Simulation summary

Ba₄PtO₆ [R3̄c] was studied in GW (G0W0@r²SCAN), where its theoretical max. energy gap near E_F equals 3.020 eV and its theoretical HOMO-LUMO energy gap ΔE_HL equals 3.020 eV.

Within r²SCAN+SOC, Zr-site Sb (Sb_Zr) in Pb₂ZrTiO₆ [Cm] (1 out of 4) is found to have a theoretical max. energy gap near E_F of 2.476 eV and a theoretical HOMO-LUMO energy gap ΔE_HL of 0.000 eV.